Calculations on Hf2PtSi2 (P4/mbm) with PBEsol (remark: without LO-TO splitting) yield a maximum zone-center phonon frequency (no LO-TO splitting) of 464 cm-1.

With PET-OMat-S+D3(BJ) (machine-learned potential), we obtain for PtZrSSe$_3$ (Cm, no. 8) (remark: without LO-TO splitting) a maximum zone-center phonon frequency (no LO-TO splitting) of 377 cm-1.